Calculated properties

OH-terminated amorphous HfO₂ (6.7 OH nm⁻²), reaction O-H* + Hf(NMe2)4 → O-Hf(NMe2)3* + HNMe2 (Hf(NMe2)4 = tetrakis(dimethylamido)hafnium) at a full inhibitor layer of butyl(dimethylamino)dimethylsilane (bound by SiMe2(nBu)(NMe2) + H* → SiC6H15* + C2H7N; 2.5 per nm²), cell footprint 1.19 nm², gas pressure set to 10 Pa by transition-state theory on optB88-vdW//r²SCAN+rVV10 (remark: not checked against measurements; a surface atom is drawn up, over an unknown barrier; an unconfirmed saddle; one patch of a glass that a learned potential made; the separated products may be too high; with estimated vibrations) -> log10 of the net turnover frequency in s⁻¹ at 150 °C, neglecting competing reactions -26.9, log10 of the net turnover frequency in s⁻¹ at 250 °C, neglecting competing reactions -22.8, log10 of the net turnover frequency in s⁻¹ at 350 °C, neglecting competing reactions -20.0